Calculated properties

Crystal	Theory	Remark	Log10 of the rate of crossing the barrier through the sheet in s⁻¹ (from where it lands, 25 °C)	Log10 of the rate of crossing the barrier through the sheet in s⁻¹ (from where it lands, 400 °C)
single F atom on free-standing nanoporous graphene (one hexagon of six C atoms removed, 6 pore-edge atoms substituted by N)	transition-state theory on RPBE-D3(0) on r2SCAN+rVV10 geometries	not checked against measurements; rough, by a factor of ten or more; no tunnelling	4.2	9.6